Simulation summary

| crystal | space group | case | measured | method | calculated direct gap E_g,dir [eV] |
|---|---|---|---|---|---|
| AlSb | Pa-3 | - | AlSb (F-43m): smallest direct gap 2.21 eV (298 K) | rSCAN | 0.304 |
| In4Al3P3As4 | R3m | (0001) biaxial strain, ε = -1% | - | GGA-PBEsol | 0.432 |